compound & symmetry & method & remark & result \\
\hline
Hf₃ZnN(111) surface & Pm3̄m & r2SCAN meta-GGA & - & surface energy 1.96 J/m2 \\
Ti(101̄1) on ScF₃(110) & - & r2SCAN+rVV10 & this method failed a lab check: work of separation & work of separation 1.42 J/m² \\